{"formula": "gaseous SbCl2(NHMe)", "xc": "PBE0-D3(BJ)", "dipole moment [D]": 3.16, "HOMO energy [eV]": -7.47, "theoretical HOMO-LUMO gap [eV]": 5.90, "zero-point energy [kJ/mol]": 147.8, "standard entropy at 298 K [J/(mol K)]": 384, "harmonic wavenumber of the strongest infrared band [cm-1]": 445}